| formula | system | theory | remark | In 1s binding energy shift in the initial-state approximation, relative to the In mean in the pristine film [eV] | defect-induced initial-state shift in the In 1s binding energy of the same atom [eV] |
|---|---|---|---|---|---|
| amorphous InGaZnO4 of low density (4.75 g/cm³) | In atom (bonded to 5 O; 3.32 Å from the defect) at interstitial H (charge -1; as H on metal; nearest metals Zn at 1.7 Å, In at 2.2 Å, In at 2.2 Å, Ga at 2.9 Å and In at 3.3 Å) | r2SCAN | not checked against measurements; a learned potential made the glass; usually not the lowest form at this charge; includes a lasting rearrangement of the glass; without the cell's charged background, about 0.2 eV higher per unit of positive charge; with the core hole its sign may differ | -0.12 | -0.05 |